DFT-r2SCAN gives trigonal Al$_{4}$N$_{3}$P(11$\bar{2}$0) surface [P3m1, No. 156] (film thickness 6.5 Å) an average nearest-neighbor distance ⟨d$_{NN}$⟩ of 1.879 Å, an extent of the slab's atomic coordinates along the surface normal of 6.389 Å and a min. internuclear distance of 1.769 Å.

vdW-DF2 predicts that tetragonal GaZnTiZr [I$\bar{4}$m2, No. 119] has an electronic density of states near the Fermi level (within about 0.2 eV) of 0.830 states/eV per atom and a mean Fermi velocity ⟨v$_{F}$⟩ of 3.137 10⁵ m/s.

DFT-HSE06 predicts that a Fe dopant on a Pt site (FePt) (next to 2 Ga, 8 Pt and 2 Ti) in tetragonal GaPt$_{6}$Ti [P4/mmm, No. 123] (1/24 substitution) has an electronic density of states near the Fermi level (within about 0.4 eV) of 0.292 states/eV per atom, a spin polarization around the Fermi energy of -11.26 %, a net spin magnetisation per cell of 4.856 μB and a max. atomic spin moment m$_{s}$ of 3.469 μB.

r2SCAN+SOC predicts that orthorhombic LaO$_{3}$(001) surface [Cmcm, No. 63] (film thickness 8.3 Å) has an ionisation energy of 4.45 eV.

PET-OMat-S+D3(BJ) (machine-learned potential) gives a neutral Sc interstitial (Sc$_{i}$) in monoclinic Sc$_{2}$Br$_{2}$Cl [C2/m, No. 12] (30-atom cell, μ$_{i}$ = μ$_{i}$(pure element)) an E$_{form}$ of 0.40 eV.

DFT-PBEsol predicts that a neutral Ti vacancy in TiAl6 [C2/m] (56-atom cell) has an electronic density of states near the Fermi level (within about 0.4 eV) of 0.605 states/eV per atom.

DFT-r2SCAN predicts that monoclinic ordered PbSe$_{0.375}$Te$_{0.625}$ [P2/m, No. 10] has a cell length a of 9.040 Å, a b lattice parameter of 6.437 Å and a c-axis lattice parameter of 10.10 Å.

PET-OMat-S (machine-learned potential) gives orthorhombic VTi$_{2}$Ge$_{6}$ [C222, No. 21] a bulk modulus B$_{0}$ of 119 GPa.

DFT-HSE06 gives monoclinic Ga$_{6}$P$_{4}$AsSb [Pm, No. 6] a calculated max. energy gap near E$_{F}$ of 1.147 eV and a calculated HOMO-LUMO energy gap ΔE$_{HL}$ of 1.147 eV.

DFT-r2SCAN gives hexagonal FeNi$_{3}$(0001) surface [P6$_{3}$/mmc, No. 194] (film thickness 4.0 Å) an electronic density of states near the Fermi level (within about 0.2 eV) of 0.851 states/eV per atom, a spin polarization around the Fermi energy of -62.05 % and a max. atomic spin moment m$_{s}$ of 3.251 μB.

DFT-PBEsol predicts that hexagonal BiSnCs(10$\bar{1}$0) surface [P6$_{3}$mc, No. 186] (film thickness 4.0 Å) has a calculated electronic band gap of 0.31 eV.

SCAN+rVV10 gives a neutral Se vacancy (VSe) (site 3 of 7) in trigonal Sn$_{3}$GeSSe$_{7}$ [P3m1, No. 156] (48-atom cell, μ$_{i}$ = μ$_{i}$(pure element)) (remark: doubtful: it includes the strain energy of another functional's geometry) an E$_{form}$ of 0.62 eV.

MGGAC predicts that rhombohedral Co$_{15}$CrTa$_{8}$ [R$\bar{3}$m, No. 166] has an electronic density of states near the Fermi level (within about 0.4 eV) of 0.872 states/eV per atom and a spin polarization around the Fermi energy of 20.99 %.

DFT-PBEsol predicts that a W dopant on a Zr site (WZr) in tetragonal Ta$_{2}$ZrSi$_{2}$ [P4/mbm, No. 127] (1/6 substitution) has a substitution energy of 1.53 eV.

DFT-r2SCAN gives a (001) thin film of Zn$_{2}$Ti$_{3}$O (around 8 Å in thickness, indices relative to the ordered structure's axes) a work function φ of 3.70 eV.

DFT-HSE06 predicts that monoclinic SnNbTaTe$_{6}$ [Cm, No. 8] (remark: doubtful: it includes the strain energy of another functional's geometry) has a ΔH$_{f}$ of -0.37 eV/atom.